| formula | symmetry | case | method | mean C–Mg distance (defect C to 6 Mg neighbours) [Å] |
|---|---|---|---|---|
| MgO | Fm-3m, cubic | C_O center, charge -2, Oh symmetry | RPBE at r²SCAN's lattice | 2.054 |